First-principles data

Q: What does r2SCAN ΔSCF on r2SCAN+rVV10 geometries give for a Xe atom (no bond to the surface) of reacted XeF2 (split into Xe (with no bond to the surface), F (on Ru) and HF (with H from the slab, with no bond to the surface)) on Ru(0001) with 1 ML of H in fcc sites (coverage 0.99 per nm²) (remark: not checked against measurements; other products may be lower)?
A: The Xe 3d5/2 binding energy shift relative to Xe bonded to 2 F in gas-phase XeF2, with the work function of the adsorbate-free surface added is -4.90 eV, the initial-state contribution to ΔCEBE(Xe 3d5/2) w.r.t. Xe bonded to 2 F in an isolated XeF2 molecule, with the work function φ of the adsorbate-free slab added is -3.58 eV and the final-state (FS) term of the Xe 3d5/2 CLS (ref. Xe bound to 2 F in XeF2 gas, adsorbate-free surface WF added) is -1.32 eV.